Calculated properties

* [Ir(OH)₂(H₂O)₄]+ in water, singlet state, octahedral geometry: B3LYP-D4/C-PCM with no outer waters bond length from Ir to hydroxide 2.004 Å, shortest bond length from Ir to water 2.071 Å, longest bond length from Ir to water 2.141 Å
* (110) surface of molybdenum with a 2×1 superstructure of oxygen in threefold hollows at half-monolayer coverage, N atom (bonded to 2 C and Hf) of intact adsorbed HfCp(NMe2)3, θ = 0.89 nm⁻²: r2SCAN on r2SCAN+rVV10 geometries (remark: at best metastable, as a reacted form is lower) Bader charge of N (ground state) -1.26 e